Computed values

rev-vdW-DF2 predicts that a parallel bilayer of MoSi2N4 in AbBcBbA AbBcBbA stacking (compressive normal stress of 2 GPa across the layers, letters run bottom to top, capital letters denote anions) (remark: not checked against measurements) has an energy (enthalpy) relative to AbBcBbA BcCaCcB stacking of 97.69 meV per unit cell and an interlayer spacing between the facing atomic planes of 3.258 Å.
r2SCAN+rVV10 predicts that the clean monoclinic WO₃(001) surface after O-to-S exchange at 0.9 sites per nm² (1.08 nm² slab cell) (remark: from a provisional projection) has a mean S-W ICOHP (added S bonded to 1 W) of -8.54 eV and a mean S-W bond order ICOBI (added S bonded to 1 W) of 2.02.
DFT-HSE06 predicts that a substitutional Os impurity at the Ti site (Os_Ti) in rutile TiO₂ (net spin moment: 2 μB for charge 0, 1 μB for charge -1) (remark: the carrier changes its orbital on the way; depends on the cell's size; from an extrapolated curve; such barriers missed their lab check, and real ones can be far lower) has a classical capture barrier from the configuration-coordinate curves (electron capture at charge 0) of 0.00 eV.
RPBE gives a single Y atom adsorbed on Fe(100) (remark: the same calculation in r2SCAN+rVV10 missed its lab check on metal adatoms) an adsorption energy from the free atom (negative if bound) of -3.897 eV.
DFT-r2SCAN gives an H atom (neighbours Ga at 1.56 Å (which has 3 O), Ga at 2.17 Å (5 O); nearest O at 2.47 and 2.60 Å) at an O vacancy holding one H (charge 0; as H on metal; the missing O was bonded to 4 Ga; nearest metals Ga at 1.7 Å, Ga at 2.2 Å, Ga at 2.2 Å, Ga at 2.3 Å and Ga at 3.4 Å) in amorphous Ga2O3 (remark: a learned potential made the glass; this form is never the stable one in HSE06) a net s spin on the atom (in its PAW sphere) of 0.010 electrons.
RPBE ΔSCF on r2SCAN+rVV10 geometries gives a Ga atom (in BrGa; bonded to Br, and to 3 Cu of the surface) of reacted GaBr3 (split into BrGa (on Cu) and 2 × Br (on Cu)) on bare Cu(111) (coverage 1.14 per nm²) (remark: not checked against measurements; other products may be lower) a core-level Ga 2p3/2 binding-energy shift (relative to Ga bonded to 3 Br in gaseous GaBr3, after adding the adsorbate-free surface's work function) of -3.96 eV.
PBEsol ΔSCF on r2SCAN+rVV10 geometries gives a Cl atom (in Cl3Ti; bonded to Ti; one of 2 alike) of the adsorbed product of the step O-H* + TiCl4 → O-TiCl3* + HCl on rutile SnO₂(110) bearing terminal and bridging OH at 4.7 and 4.7 nm⁻² respectively (coverage 0.78 × 10¹⁴ cm⁻²) (remark: not checked against measurements; the product may have lower forms) a core-level Cl 2p3/2 binding-energy shift (relative to Cl bonded to Ti in gaseous TiCl4) of -2.83 eV.
DFT-PBEsol gives the band of the Si-O stretch of OH bonded to Si (mixed with the bend of OH bonded to Si; motion of the slab's own bonds; 8 modes per cell) at the reacting site before the step O-H* + HfI4 → O-HfI3* + HI on low-cristobalite SiO₂(101) (single-silanol coverage: 4.9 nm⁻²) (1.6 nm² per periodic cell) (remark: not checked against measurements; rough, from few k-points) an infrared intensity (per cell, summed over both in-plane directions) of 960 km/mol.
LAK ΔSCF on r2SCAN geometries predicts that an O atom (neighbours Ga at 1.85 Å (which has 4 O), Ga at 1.85 Å (4 O), Zn at 2.02 Å (4 O)) in amorphous Ga-Zn oxide (Ga:Zn = 2:1) (defect-free, quenched sample 4) (remark: not checked against measurements; a learned potential made the glass) has a core-level O 1s binding-energy shift (relative to its element's mean in the defect-free film) of -0.02 eV.
DFT-HSE06 predicts that a pair made of a substitutional Mg impurity at the Ga site and an As vacancy defect (Mg_Ga–Vac_As) in GaAs (charge +1, spin 1/2, about C3v symmetry, nucleus: Ga with 4 As at 2.46 to 2.48 Å, 3.82 Å from the atom with the most spin, mean of 6 alike) (remark: this charge is never the stable one; not fully relaxed; the isotropic part lacks core polarization) has a principal ⁶⁹Ga hyperfine value (smallest in size) of 32.6 MHz, a principal ⁶⁹Ga hyperfine value (middle in size) of 33.2 MHz and a principal ⁶⁹Ga hyperfine value (largest in size) of 38.3 MHz.
DD-r2SCAN predicts that interstitial N in alpha-Al2O3 in R-3c (net spin 2 μB at charge +1 and 1 μB at charge 0) (remark: the same atoms are lower as another defect; such values missed their lab check) has a vertical emission energy if radiative (electron capture at charge +1) of 4.30 eV, a vertical photoionization energy (electron release from charge 0) of 8.34 eV, a vertical emission energy if radiative (hole capture at charge 0) of 1.81 eV and a vertical photoionization energy (hole release from charge +1) of 5.85 eV.
a mean-field microkinetic model on rev-vdW-DF2 (worse than guessing on published processes) predicts that thermal ALD of Ti₅Si₃ on Si/Ti-terminated Ti₅Si₃(0001) using Ti(CH₃)Cl₃ and then SiH₂Cl₂ (doses: 10 Pa for 2 s then 100 Pa for 10 s, with 5 s purges) (remark: this model missed its lab check; growth from the precursor alone may be false; the model has no sink for the precursor's carbon, so any that stays limits growth; some by-products' volatility is assumed; saturation is unsure, as dense layers rebuild the surface; no growth of Ti5Si3, with solid C favoured; that may be false, as this functional puts deposition too far uphill) has a net Si growth per cycle (400 °C) of 0.00 atoms/nm² and a net Ti growth per cycle (400 °C) of 0.00 atoms/nm².
DFT-r2SCAN predicts that a Zn atom (neighbours O at 1.83, 1.85 and 2.40 Å; nearest metal In at 2.80 Å; 2.42 Å from the defect) at an O vacancy holding one H (charge 0; as H on metal; the missing O was bonded to 2 In and 1 Zn; nearest metals In at 1.6 Å, Zn at 2.4 Å, In at 2.4 Å, Ga at 3.0 Å and In at 3.7 Å) in low-density amorphous InGaZnO₄ (4.75 g/cm³) (remark: not checked against measurements; a learned potential made the glass; it may ionize in a larger cell; the isotropic part lacks core polarization; this form is never the stable one in HSE06) has an isotropic ⁶⁷Zn hyperfine coupling of 125 MHz, a principal ⁶⁷Zn hyperfine value (smallest in size) of 112 MHz, a principal ⁶⁷Zn hyperfine value (middle in size) of 121 MHz and a principal ⁶⁷Zn hyperfine value (largest in size) of 143 MHz.
DFT-r2SCAN predicts that an O atom (bonded to 3 In; 3.69 Å from the defect) at an O vacancy (charge 0; the missing O was bonded to 2 In and 2 Zn; nearest metals Zn at 1.5 Å, In at 1.9 Å, In at 2.3 Å, Zn at 2.3 Å and Zn at 3.5 Å) in amorphous mixed oxide of indium, gallium and zinc in the atomic proportions 3:1:1 (remark: not checked against measurements; a learned potential made the glass; it may ionize in a larger cell; with the core hole its sign may differ) has an initial-state O 1s binding-energy shift (relative to its element's mean in the defect-free film) of -0.15 eV and an initial-state O 1s binding-energy shift (relative to the same atom without the defect) of -0.09 eV.
DFT-r2SCAN predicts that an O atom (bonded to 1 In and 3 Zn; 2.82 Å from the defect) at an O vacancy holding one H (charge +1; as H on metal; the missing O was bonded to 2 In and 2 Zn; nearest metals Zn at 2.0 Å, Zn at 2.0 Å, In at 2.2 Å, In at 2.9 Å and Zn at 3.2 Å) in indium zinc oxide (amorphous, 1 In per 5 Zn) (remark: not checked against measurements; a learned potential made the glass; without the cell's charged background, about 0.2 eV higher per unit of positive charge; with the core hole its sign may differ) has an initial-state O 1s binding-energy shift (relative to its element's mean in the defect-free film) of 0.34 eV and an initial-state O 1s binding-energy shift (relative to the same atom without the defect) of 0.07 eV.
HSE06 on r2SCAN geometries gives an O atom (bonded to 1 Ga and 2 Zn; 3.15 Å from the defect) at an O vacancy (charge +2; the missing O was bonded to 1 Ga and 2 Zn; nearest metals Zn at 2.0 Å, Ga at 2.0 Å, Zn at 2.2 Å, Ga at 3.2 Å and Zn at 3.2 Å) in gallium zinc oxide (amorphous, 1 Ga per 2 Zn) (remark: such values missed their lab check; a learned potential made the glass; includes a lasting rearrangement of the glass) a quadrupole coupling C_Q of ¹⁷O of 4.82 MHz.
DD-PBE0 on HSE06 geometries predicts that Cl on O's site next to Nb on Zr's site in monoclinic ZrO2 in P21/c (charge 0, spin 1, on the O site with 3 Zr at a mean 2.09 Å, about C1 symmetry, nucleus: O with 3 Zr at 2.14 to 2.22 Å and 1 Nb at 2.18 Å, 2.18 Å from the atom with the most spin) has an isotropic ¹⁷O hyperfine coupling a of -0.23 MHz, an axial ¹⁷O hyperfine coupling b (A∥ = a + 2b) of 2.18 MHz, a quadrupole coupling eQVzz/h of ¹⁷O of 0.59 MHz and a net spin on the atom (in its Voronoi cell) of 0.065 electrons.
r2SCAN+rVV10 gives monoclinic HfO₂, space group P21/c, with Ca on 3.12% and W on 3.12% of cation sites (stress-free, Hf₃₀CaWO₆₄ SQS supercell, one configuration) a mean Bader charge of Ca of 1.57 e, a mean Bader charge of Hf of 2.72 e, a mean Bader charge of W of 3.13 e and a mean Bader charge of O of -1.35 e.
DFT-PBEsol gives the band of the symmetric N-H stretch of NH2 bonded to Hf and Si (one mode per cell) at the reacting site after the step N-H* + Hf(NEtMe)4 → N-Hf(NEtMe)3* + HNEtMe on Si(100)-(2×1), with one NH2 and one H on each dimer, and every NH2 on the same side of the row (1.2 nm² cell) (remark: not checked against measurements; the product may have lower forms; rough, from few k-points) an infrared intensity (per cell, summed over both in-plane directions) of 30 km/mol.
r2SCAN molecular dynamics predicts that one impact of a neutral 25 eV Xe atom on fluorinated m-HfO₂(1̄11) (18.3 F/nm²) (normal incidence, impact parameter 1.14 Å to F (1.0 Å above the top) and 1.30 Å to Hf (0.5 Å below the top), slab at 0 K) (remark: not checked against measurements; one trajectory, not a mean) has a number of the slab's bonds left broken (between the atoms that remain, after relaxing) of 0.00.
rev-vdW-DF2 predicts that an ordered monolayer of the phosphonic acid C18H39O3P (R-PO(OH)2 → RPO3* + H2, R = octadecyl) on unmodified platinum (111) (molecules packed at 4.28 per nm², 2 to a cell) (remark: this kind of calculation missed its lab check; such changes were mostly too negative) has a change in work function on coating of -1.56 eV.
DFT-HSE06 gives a pair made of a substitutional F impurity at the O site and antisite N on the O sublattice (F_O–N_O) in orthorhombic Si₂N₂O in Cmc2₁ (charge +1, spin 1/2, about Cs symmetry, nucleus: N with 2 Si at 1.70 Å, part of the defect and with the most spin) an isotropic ¹⁴N hyperfine coupling a of 26.2 MHz, an axial ¹⁴N hyperfine coupling b (A∥ = a + 2b) of 38.2 MHz, a quadrupole coupling eQVzz/h of ¹⁴N of 5.45 MHz, a field-gradient asymmetry η of 0.49, a net spin on the atom (in its Voronoi cell) of 0.831 electrons and a net s spin on the atom (in its PAW sphere) of 0.020 electrons.
ωB97M-V/SMD//B3LYP-D4 gives the first transition state in the aqueous cleavage of the Ge-O bond of Ge(GeH3)3-OGeH3 (a cluster model of germanium's native oxide) by HF with H3O⁺ (3 further explicit waters, etchant at 1 mol/L, its parts already together, associative path; at this point: Ge-F forms and H transfer) a Ge-O Wiberg bond order (bond to the leaving group) of 0.40, an intrinsic atomic orbital charge on the central Ge of 0.40 e, an intrinsic atomic orbital charge on the leaving O of -0.79 e and a Ge-F Wiberg bond order (forming bond) of 0.22.
DFT-r2SCAN gives an In atom (bonded to 5 O; 3.22 Å from the defect) at interstitial H (charge -1; as H on metal; nearest metals In at 1.9 Å, In at 2.0 Å, In at 2.8 Å, Zn at 3.0 Å and In at 3.2 Å) in indium zinc oxide (amorphous, 5 In per 1 Zn) (remark: such values missed their lab check, which had only other elements; a learned potential made the glass; usually not the lowest form at this charge; includes a lasting rearrangement of the glass) a quadrupole coupling C_Q of ¹¹⁵In of -269 MHz and a field-gradient asymmetry η of 0.55.